Computed values

Hg₄ZnSe₂Te₃ (R3m), [0001]–[11̄00] shear strain: +4.5% by r²SCAN -> strain energy Es 2.597 meV per atom, shear stress 0.585 GPa
CuAuInAlTe₄ (I4̄), -1.6% (110) biaxial strain by GGA-PBEsol -> strain energy Es 4.252 meV per atom, mean in-plane stress (negative in compression) -1.460 GPa
Ti₄GaC₃ MAX phase, +2% (0001) biaxial strain by PET-OMAD-S (machine-learned potential) -> strain energy Es 11.09 meV per atom, mean in-plane stress (negative in compression) 7.413 GPa
CdHfF₆ (P4/mmm), biaxially strained by -2.25% in the (001) plane, cell otherwise fixed by GGA-PBEsol -> strain energy Es 16.90 meV per atom, mean in-plane stress (negative in compression) -6.221 GPa
Ge₂Bi₂Se₅, isolated sheet, in-plane strain: -0.5%, biaxial by GGA-PBEsol -> strain energy Es 0.521 meV per atom, mean in-plane 2D stress (positive = tensile) -0.811 N/m
tetragonal InTe (I4/mcm), biaxially strained by -2.4% in the (100) plane, cell otherwise fixed by r²SCAN -> strain energy Es 7.759 meV per atom, mean in-plane stress (negative in compression) -1.676 GPa
Hf₂ZrCo (Cmc2₁), under uniaxial strain of -0.8% in the [100] direction by PET-MAD-S 1.6 (machine-learned potential) -> strain energy Es 0.529 meV per atom, uniaxial stress σ (positive in tension) -1.080 GPa
In7Te10 (R32), +1.5% biaxial strain in the (0001) plane by GGA-PBEsol -> strain energy Es 1.470 meV per atom, mean in-plane stress (negative in compression) 0.428 GPa
brownmillerite Sr2In2O5 (Ima2), +0.8% biaxial strain in the (100) plane by SevenNet-l3i5 (machine-learned potential) -> strain energy Es 0.941 meV per atom, mean in-plane stress (negative in compression) 1.160 GPa
Cs2KYBr6 (Fm-3m), +3.6% biaxial strain in the (001) plane by GGA-PBEsol -> strain energy Es 10.21 meV per atom, mean in-plane stress (negative in compression) 1.100 GPa
WMoSSe₂Te (P3m1), -1% (0001) biaxial strain by PET-MAD-S 1.6+D3(BJ) (machine-learned potential) -> strain energy Es 2.695 meV per atom, mean in-plane stress (negative in compression) -2.095 GPa
rhombohedral As₂Te₃, +2.25% (0001) biaxial strain by vdW-DF-C09 -> strain energy Es 7.404 meV per atom, mean in-plane stress (negative in compression) 1.786 GPa
Ti3Te4 (R-3), +2% biaxial strain in the (0001) plane, other dimensions held by PET-OMat-S (machine-learned potential) -> strain energy Es 4.457 meV per atom, mean in-plane stress (negative in compression) 1.170 GPa
Se (C222₁), under uniaxial strain of -0.5% in the [100] direction by r2SCAN+D3(BJ) (remark: doubtful: it relaxed to a cell whose proportions differ from the given one's by over 8%) -> strain energy Es 0.261 meV per atom, uniaxial stress σ (positive in tension) -0.211 GPa
Ta₁₁W (Cmmm), +1.5% (001) biaxial strain by PET-OMAD-S (machine-learned potential) -> strain energy Es 3.044 meV per atom, mean in-plane stress (negative in compression) 1.889 GPa
V₄N (Pm3̄m), biaxially strained by +1% in the (110) plane, cell otherwise fixed by MACE-MPA-0 (machine-learned potential) -> strain energy Es 3.128 meV per atom, mean in-plane stress (negative in compression) 4.027 GPa